When a free-standing HfO2 slab (parent phase: monoclinic P21/c, orientation: (010), cation layers: 6) (2 H2O adsorbed on each surface per 26 Å² cell) is calculated with r2SCAN+rVV10 (remark: not checked against measurements; sensitive to the arrangement of H), the magnitude of the vacuum-level step across the film is 0.00 eV and the change in ionization potential relative to the bare film (from the bulk VBM, averaged over both surfaces) is -2.31 eV. We ran PBEsol on r2SCAN+rVV10 geometries on a free-standing Hf0.5Zr0.5O2 slab (parent phase: monoclinic P21/c, orientation: (100), cation layers: 6) (alternating Hf/Zr layers, coverage of 2 H2O per 27 Å² surface cell on each side) (remark: not checked against measurements; sensitive to the arrangement of H) and found that its magnitude of the vacuum-level step across the film is 0.00 eV.